Computed values

At the r2SCAN+rVV10 level, non-crystalline Si<sub>0.69</sub>Al<sub>0.17</sub>Ca<sub>0.14</sub>O<sub>1.18</sub>N<sub>0.39</sub> (remark: a learned potential made the glass) shows an ε<sub>∞</sub> of 2.80 and an ε(0) of 6.84.

At the r2SCAN+rVV10 level, non-crystalline ZnO–SiO<sub>2</sub>–SnO<sub>2</sub> (75 mol% ZnO, 17 mol% SiO<sub>2</sub>, 8 mol% SnO<sub>2</sub>) (remark: a learned potential made the glass) shows an ε<sub>∞</sub> of 3.62 and an ε(0) of 11.8.

At the r2SCAN+rVV10 level, amorphous Ga57In43 oxide (remark: a learned potential made the glass) shows an ε<sub>∞</sub> of 4.01 and an ε(0) of 15.0.

According to r2SCAN+rVV10, non-crystalline SiO<sub>2</sub>–B<sub>2</sub>O<sub>3</sub>–P<sub>2</sub>O<sub>5</sub> (71 mol% SiO<sub>2</sub>, 15.5 mol% B<sub>2</sub>O<sub>3</sub>, 13.5 mol% P<sub>2</sub>O<sub>5</sub>) (remark: a learned potential made the glass; the cells have voids) has an ε<sub>∞</sub> of 2.18 and an ε(0) of 3.92.

According to r2SCAN+rVV10, non-crystalline In<sub>2</sub>O<sub>3</sub>–SnO<sub>2</sub>–Al<sub>2</sub>O<sub>3</sub> (60.2 mol% In<sub>2</sub>O<sub>3</sub>, 30.5 mol% SnO<sub>2</sub>, 9.3 mol% Al<sub>2</sub>O<sub>3</sub>) (remark: a learned potential made the glass) has an ε<sub>∞</sub> of 4.26 and an ε(0) of 16.1.

At the r2SCAN+rVV10 level, non-crystalline Ta<sub>2</sub>O<sub>5</sub>–Al<sub>2</sub>O<sub>3</sub>–Nb<sub>2</sub>O<sub>5</sub> (51 mol% Ta<sub>2</sub>O<sub>5</sub>, 31 mol% Al<sub>2</sub>O<sub>3</sub>, 18 mol% Nb<sub>2</sub>O<sub>5</sub>) (remark: a learned potential made the glass) shows an ε<sub>∞</sub> of 3.89 and an ε(0) of 14.4.

According to r2SCAN+rVV10, non-crystalline C<sub>23</sub>H<sub>9</sub>N<sub>19</sub>Si<sub>49</sub> (2.643 g/cc) (remark: a learned potential made the glass) has an ε<sub>∞</sub> of 7.64 and an ε(0) of 12.5.

According to r2SCAN+rVV10, non-crystalline (Al<sub>2</sub>O<sub>3</sub>)<sub>0.625</sub>(P<sub>2</sub>O<sub>5</sub>)<sub>0.375</sub> (remark: a learned potential made the glass) has an ε<sub>∞</sub> of 2.41 and an ε(0) of 5.62.

At the r2SCAN+rVV10 level, non-crystalline TiO<sub>2</sub>-TeO<sub>2</sub> (molar ratio 29:71) (remark: a learned potential made the glass) shows an ε<sub>∞</sub> of 4.83 and an ε(0) of 24.7.

At the r2SCAN+rVV10 level, non-crystalline Si<sub>0.94</sub>B<sub>0.06</sub>O<sub>0.25</sub>N<sub>1.15</sub> (remark: a learned potential made the glass) shows an ε<sub>∞</sub> of 3.79 and an ε(0) of 7.74.

At the r2SCAN+rVV10 level, amorphous Si oxynitride with 87% N (remark: a learned potential made the glass) shows an ε<sub>∞</sub> of 3.94 and an ε(0) of 8.13.

According to r2SCAN+rVV10, amorphous La58Si42 oxide (remark: a learned potential made the glass) has an ε<sub>∞</sub> of 3.45 and an ε(0) of 16.2.

At the r2SCAN+rVV10 level, amorphous Zn65Al14Si13Sn8 oxide (remark: a learned potential made the glass) shows an ε<sub>∞</sub> of 3.56 and an ε(0) of 11.8.

According to r2SCAN+rVV10, non-crystalline S<sub>49</sub>Ge<sub>30</sub>Te<sub>21</sub> (remark: a learned potential made the glass) has an ε<sub>∞</sub> of 6.38 and an ε(0) of 9.34.

According to r2SCAN+rVV10, amorphous Hf54Si24Al11Mg11 oxide (remark: a learned potential made the glass) has an ε<sub>∞</sub> of 3.52 and an ε(0) of 13.1.

At the r2SCAN+rVV10 level, amorphous Zr77Al23 oxynitride with 28% N (remark: a learned potential made the glass) shows an ε<sub>∞</sub> of 5.18 and an ε(0) of 23.0.

According to r2SCAN+rVV10, non-crystalline Al<sub>2</sub>O<sub>3</sub>-Sc<sub>2</sub>O<sub>3</sub> (molar ratio 50:50) (remark: a learned potential made the glass) has an ε<sub>∞</sub> of 3.55 and an ε(0) of 13.7.

At the r2SCAN+rVV10 level, non-crystalline S<sub>71</sub>Ge<sub>29</sub> (remark: a learned potential made the glass) shows an ε<sub>∞</sub> of 4.29 and an ε(0) of 5.71.

At the r2SCAN+rVV10 level, non-crystalline ZrO<sub>2</sub>–Ta<sub>2</sub>O<sub>5</sub>–Al<sub>2</sub>O<sub>3</sub>–Lu<sub>2</sub>O<sub>3</sub> (71 mol% ZrO<sub>2</sub>, 13.5 mol% Ta<sub>2</sub>O<sub>5</sub>, 11 mol% Al<sub>2</sub>O<sub>3</sub>, 4.5 mol% Lu<sub>2</sub>O<sub>3</sub>) (remark: a learned potential made the glass) shows an ε<sub>∞</sub> of 4.28 and an ε(0) of 20.5.

At the r2SCAN+rVV10 level, non-crystalline HfO<sub>2</sub>–Y<sub>2</sub>O<sub>3</sub>–Nb<sub>2</sub>O<sub>5</sub> (75 mol% HfO<sub>2</sub>, 21.2 mol% Y<sub>2</sub>O<sub>3</sub>, 3.8 mol% Nb<sub>2</sub>O<sub>5</sub>) (remark: a learned potential made the glass) shows an ε<sub>∞</sub> of 4.27 and an ε(0) of 21.0.

According to r2SCAN+rVV10, non-crystalline SiO<sub>2</sub>–ZrO<sub>2</sub>–Al<sub>2</sub>O<sub>3</sub> (72.4 mol% SiO<sub>2</sub>, 19.5 mol% ZrO<sub>2</sub>, 8.1 mol% Al<sub>2</sub>O<sub>3</sub>) (remark: a learned potential made the glass) has an ε<sub>∞</sub> of 2.52 and an ε(0) of 5.99.

According to r2SCAN+rVV10, non-crystalline Te<sub>45</sub>Ge<sub>30</sub>Sb<sub>13</sub>As<sub>12</sub> (remark: a learned potential made the glass) has an ε<sub>∞</sub> of 19.7 and an ε(0) of 35.1.

At the r2SCAN+rVV10 level, an amorphous solid of 38.7% Si3N4, 61.3% AlN by moles (remark: a learned potential made the glass) shows an ε<sub>∞</sub> of 4.21 and an ε(0) of 10.1.

At the r2SCAN+rVV10 level, amorphous Hf92Nb8 oxide (remark: a learned potential made the glass) shows an ε<sub>∞</sub> of 4.54 and an ε(0) of 20.3.

According to r2SCAN+rVV10, amorphous Ge41Si25Se29S5 (remark: a learned potential made the glass) has an ε<sub>∞</sub> of 12.3 and an ε(0) of 17.8.

At the r2SCAN+rVV10 level, non-crystalline Ta<sub>2</sub>O<sub>5</sub>–Bi<sub>2</sub>O<sub>3</sub>–TiO<sub>2</sub> (66.1 mol% Ta<sub>2</sub>O<sub>5</sub>, 12.5 mol% Bi<sub>2</sub>O<sub>3</sub>, 21.4 mol% TiO<sub>2</sub>) (remark: a learned potential made the glass) shows an ε<sub>∞</sub> of 4.56 and an ε(0) of 23.3.

According to r2SCAN+rVV10, non-crystalline HfO<sub>2</sub>–Al<sub>2</sub>O<sub>3</sub>–ZrO<sub>2</sub> (69 mol% HfO<sub>2</sub>, 17 mol% Al<sub>2</sub>O<sub>3</sub>, 14 mol% ZrO<sub>2</sub>) (remark: a learned potential made the glass) has an ε<sub>∞</sub> of 4.07 and an ε(0) of 17.7.

At the r2SCAN+rVV10 level, non-crystalline (Sc<sub>2</sub>O<sub>3</sub>)<sub>0.122</sub>(Al<sub>2</sub>O<sub>3</sub>)<sub>0.22</sub>(SiO<sub>2</sub>)<sub>0.658</sub> (remark: a learned potential made the glass) shows an ε<sub>∞</sub> of 2.65 and an ε(0) of 7.02.

According to r2SCAN+rVV10, non-crystalline Si<sub>0.72</sub>B<sub>0.28</sub>O<sub>0.73</sub>N<sub>0.76</sub> (remark: a learned potential made the glass) has an ε<sub>∞</sub> of 3.04 and an ε(0) of 5.78.

According to r2SCAN+rVV10, non-crystalline La<sub>2</sub>O<sub>3</sub>–HfO<sub>2</sub>–SrO (28.2 mol% La<sub>2</sub>O<sub>3</sub>, 35.9 mol% HfO<sub>2</sub>, 35.9 mol% SrO) (remark: a learned potential made the glass) has an ε<sub>∞</sub> of 3.98 and an ε(0) of 21.3.

At the r2SCAN+rVV10 level, non-crystalline La<sub>2</sub>O<sub>3</sub>–HfO<sub>2</sub>–ZrO<sub>2</sub>–Sc<sub>2</sub>O<sub>3</sub> (35.3 mol% La<sub>2</sub>O<sub>3</sub>, 33.1 mol% HfO<sub>2</sub>, 23 mol% ZrO<sub>2</sub>, 8.6 mol% Sc<sub>2</sub>O<sub>3</sub>) (remark: a learned potential made the glass) shows an ε<sub>∞</sub> of 4.28 and an ε(0) of 22.9.

At the r2SCAN+rVV10 level, non-crystalline S<sub>36</sub>Te<sub>33</sub>Ge<sub>31</sub> (remark: a learned potential made the glass) shows an ε<sub>∞</sub> of 8.82 and an ε(0) of 15.9.